Simulation summary

| crystal | symmetry | system | method | optical gap (first bright exciton, SOC-corrected) [eV] |
|---|---|---|---|---|
| Ti(TeO3)2 | P21/c | gap: G0W0 | derived from HSE06, and from the Bethe-Salpeter equation (on r2SCAN's bands, from G0W0's gap), with any spin-orbit correction | 4.19 |
| Ca7Ge4Cl28 | P-1 | gap: G0W0 | derived from HSE06, and from the Bethe-Salpeter equation (on r2SCAN's bands, from G0W0's gap), with any spin-orbit correction | 5.00 |
| Sc2Si2O7 | P43212 | gap: G0W0 | derived from HSE06, and from the Bethe-Salpeter equation (on r2SCAN's bands, from G0W0's gap), with any spin-orbit correction | 6.69 |
| CaO2 (calcium oxide) | Pa-3 | gap: G0W0 | derived from HSE06, and from the Bethe-Salpeter equation (on r2SCAN's bands, from G0W0's gap), with any spin-orbit correction | 4.56 |